Simulation summary

[r2SCAN+rVV10] monoclinic AgCdGaTe₃ (space group Cm, monoclinic), (010) facet: semilocal electron affinity χ = E_vac − E_C = 4.44 eV, depth of the valence band maximum below the vacuum level in semilocal DFT = 4.83 eV
[r2SCAN+U] Ca2V2O7 (space group C2/m): rigidity modulus = 32 GPa, tensile modulus = 84 GPa
[DFT-r2SCAN] hexagonal Hf₂Fe₃Si (space group P6₃/mmc, hexagonal), (10-13) facet: E_surf = 2.59 J m⁻²
[DFT-HSE06] orthorhombic BaSrTa₂O₇ (space group Cmcm, orthorhombic): calculated minimum direct band gap = 4.42 eV
[the study of adsorption in HSE06 (starting from r2SCAN's structures)] monoclinic Ni₂Te₃O₈ (space group C2/c, monoclinic), (110) facet: adsorption energy E_ads of CO calculated with the HSE06 hybrid functional = -0.33 eV
[r2SCAN+rVV10] SrPd2In (space group Pna21): D_calc = 7.83 g/cm³, E_hull (compound itself excluded from the hull) = 17 meV/atom, cohesive energy = 4.05 eV per atom, DOS at the Fermi level = 0.44 per eV per atom
[HSE06 with spin-orbit coupling where it matters, at 300 K] rhombohedral CuGeAsS (space group R3m, rhombohedral): hole density-of-states effective mass (HSE06) = 0.91 mₑ
[DFT-HSE06] monoclinic Zn₃Se₂S (space group Cc, monoclinic): calculated minimum direct band gap = 2.74 eV
[DFT-r2SCAN] monoclinic Ag₂In₂TeS₃ (space group C2, monoclinic): E_f = -0.51 eV per atom
[DFT-r2SCAN] orthorhombic ZnSnN2 (space group Pna21), species: N2: mean ΔE for complete N₂ loss = 0.36 eV per molecule, maximum mass loss as N₂ = 13.2 %
[DFT-r2SCAN] L-SbOF (space group Pnma, orthorhombic): E_f = -1.91 eV per atom
[the study of a defect (r2SCAN+rVV10, against HSE06's band edges, with one trapped carrier's self-interaction removed)] trigonal CdZn₄Te₅ (space group P3m1, trigonal), substitutional As impurity at the Te site: defect formation energy for a midgap Fermi level, minimized over the allowed atomic chemical potentials = 0.05 eV
[DFT-r2SCAN] LaNiCd (space group Cmcm): rigidity modulus = 20 GPa, tensile modulus = 54 GPa
[DFT-HSE06] triclinic YIn₁₇Al₆O₃₆ (space group P1, triclinic): calculated band gap including spin-orbit coupling = 3.43 eV
[DFT-HSE06] orthorhombic Ho₅Pt₂Te₂ (space group Cmce, orthorhombic) (remark: 4f levels left out): calculated band-gap energy = 0.00 eV
[DFT-HSE06] tetragonal GeSiS₄ (space group I-4, tetragonal): E_f = -0.55 eV per atom